First-principles data

VASP (PBEsol with hybrid band edges) run on SiGe grown at 700 °C with 35% Ge and Ga doping of 10^20 cm⁻³ (remark: in holes, at the solubility limit) finished: log10 of the doping limit per cm³ = 19.61
HSE06 defect energies with mass action run on tantalum-doped WS2 with a dopant concentration of 10^20.62 cm⁻³, grown at 1100 °C with anion share 0.75 and a hydrogen partial pressure of 10^0 bar (remark: hydrogen from H2 or its compound with the anion, whichever gives it the lower chemical potential; in holes, at the solubility limit) finished: log10 of the doping limit per cm³ = 20.75
HSE (33% exact exchange) defect energies in mass action run on GaSb doped with zinc (10^19.65 cm⁻³) and tellurium (10^17.85 cm⁻³) and annealed at 400 °C following growth at 525 °C in 10^−1 bar of hydrogen with anion share 1 (remark: in holes, at the solubility limit) finished: log10 of the doping limit per cm³ = 20.37
Our DFT code (r²SCAN) run on crystal of WSe2 grown at anion share 0.35 and a temperature of 1025 °C, with arsenic doping of 10^17.5 per cm³ (remark: in holes, at the solubility limit) finished: log10 of the doping limit per cm³ = 19.74
Our DFT code (r²SCAN) run on CdTe with 40% ZnTe, doped with 10^17.75 cm⁻³ Li, grown at 1000 °C with anion share 1 (remark: in holes, at the solubility limit) finished: log10 of the doping limit per cm³ = 20.48
Our DFT code (r²SCAN) run on crystal of Cu2O grown at anion share 0.5 and a temperature of 950 °C, with nitrogen doping of 10^15 per cm³ (remark: in holes, at the solubility limit) finished: log10 of the doping limit per cm³ = 20.35
VASP (PBEsol) run on CdTe, doped with 10^16.9 cm⁻³ Ag, grown at 620 °C with anion share 1 (remark: in holes, at the solubility limit) finished: log10 of the doping limit per cm³ = 19.92
HSE06 defect energies in mass action run on Al-doped 4H-SiC (10^17.55 cm⁻³) grown at 1500 °C with an anion share of 0.8 (remark: in holes, at the solubility limit) finished: log10 of the doping limit per cm³ = 18.04